Simulation summary

Crystal	System	Functional	Remark	net areal density of Mo atoms added per cycle at 400 °C [atoms/nm²]
thermal ALD cycle MoOCl3 / purge / CH3CH(CH3)OH / purge for Mo on Mo(110)	doses: 10 Pa for 2 s then 100 Pa for 10 s, with 5 s purges	a mean-field microkinetic model on rev-vdW-DF2 (worse than guessing on published processes)	this model missed its lab check; saturation is unsure, as dense layers rebuild the surface; by-products leave only because the model's crowding weakens their binding; unlimited, CVD-like growth from an endless supply of gas	0.18